First-principles data

| crystal | case | theory | remark | result |
|---|---|---|---|---|
| dissociation of adsorbed CNH2 into adsorbed CNH and adsorbed H on the Si-terminated (021) surface of C49-TiSi2 (indexed with a < c < b) | - | optB88-vdW//rev-vdW-DF2 | not checked against measurements | reaction energy (each species adsorbed separately) -0.19 eV |
| H atom transfer from adsorbed SiHN(CH3)2 to the Si-terminated NiSi2(111) surface, leaving SiN(CH3)2* | - | r²SCAN+rVV10//rev-vdW-DF2 | not checked against measurements | reaction energy (each species adsorbed separately) -0.15 eV |
| amorphous Al2O3 surface with an OH density of 7.2 nm⁻² | reaction [C8H17S]* + MoCl5 → Cl* + [C8H17S]MoCl4 at a full inhibitor layer of 1-octanethiol (bound by OctSH + OH* → C8H17S* + H2O; 4.5 per nm²), less one molecule per cell,, surface cell area 1.11 nm² | r²SCAN+rVV10 | not checked against measurements; in the adsorbed product the ligand only bridges to the surface; one patch of a glass that a learned potential made; the slab has a lower form | reaction energy (from the separated reactants to the adsorbed products) -1.55 eV |
| clean ruthenium (0001) surface | reaction SiH2(NEt2)2 → SiH(NEt2)2* + H* (SiH2(NEt2)2 = bis(diethylamino)silane) at a full inhibitor layer of aniline (bound by aniline → C6H6N* + ½ H2; 1.9 per nm²), less one molecule per cell,, surface cell area 1.57 nm² | r²SCAN+rVV10 | not checked against measurements | reaction energy (from the separated reactants to the adsorbed products) -4.04 eV |
| Re(0001) with 1.0 Cl/nm² on the terrace | etch step *ReCl + *Cl → ReCl2(g) (the Re is an adatom, and takes Cl from the terrace), 1.05 nm² supercell | rev-vdW-DF2//r²SCAN+rVV10 | not checked against measurements; the open-shell product is less sure | reaction energy (to the separated products) 6.35 eV; desorption energy of the gaseous product 6.16 eV |
| SiH2Br(ads) → SiHBr(ads) + H(ads) on the W(110) surface | - | r²SCAN+rVV10//rev-vdW-DF2 | not checked against measurements | reaction energy (each species adsorbed separately) -0.50 eV |
| amorphous Si3N4 film surface with NH2 and NH site densities of 4.3 and 4.3 nm⁻², respectively | reaction [C2H3O2]* + Ru(PhEt)(Et-chd) → [C2H3O2]Ru(PhEt)* + Et-chd (Ru(PhEt)(Et-chd) = (1-ethyl-1,4-cyclohexadiene)(ethylbenzene)ruthenium) at a full inhibitor layer of acetic acid (bound by AcOH + NH2* → C2H3O2* + NH3; 4.3 per nm²), surface cell area 1.16 nm² | rev-vdW-DF2//r²SCAN+rVV10 | not checked against measurements; its edge-sharing tetrahedra may be unusually reactive; one patch of a glass that a learned potential made; the slab has a lower form | reaction energy (from the separated reactants to the separated products) 1.96 eV |
| otherwise clean silicon (001)-2×1 surface with one arsenic atom just beneath the site | reaction H* + H* → H2(g) (recombinative desorption) at neighbouring atoms of two dimers in one row (Si-H and Si-H), 2.36 nm² supercell | RPBE//r²SCAN+rVV10 | not checked against measurements; a bare dimer is flat rather than buckled in some state | reaction energy (to the separated products) 1.60 eV; reaction energy (to the adsorbed products, before desorption) 2.21 eV |
| reaction Co(Me-amd)2* → Co(CH3NC(CH3)NCH2)(Me-amd)* + H* on Al/Co-terminated CoAl(110) | Me-amd: N,N'-dimethylacetamidinate | r²SCAN+rVV10//rev-vdW-DF2 | this method puts whole depositions too far uphill; the energy of spin polarization is rev-vdW-DF2's; may be bound too weakly, as this method favours another spin; the slab's lower magnetic state isn't used | reaction energy (each species adsorbed separately) -0.28 eV |
| the reaction Al(CH3)ClF* → AlClF* + CH3* on Al/Ir-terminated IrAl(110) | - | optB88-vdW//rev-vdW-DF2 | this method puts whole depositions too far uphill | reaction energy (each species adsorbed separately) -0.08 eV |
| the reaction Ti(CH3)Cl2* → Ti(CH3)Cl* + Cl* on Al-terminated Al3Ti(110) | - | r²SCAN+rVV10//rev-vdW-DF2 | this method puts whole depositions too far uphill; may include the slab's own magnetism | reaction energy (each species adsorbed separately) 0.50 eV |
| splitting of adsorbed CHNH2 into adsorbed CHNH and one hydrogen adatom on the nitrogen-terminated (10-11) plane of epsilon-phase TaN | - | r²SCAN+rVV10//rev-vdW-DF2 | not checked against measurements | reaction energy (each species adsorbed separately) -1.51 eV |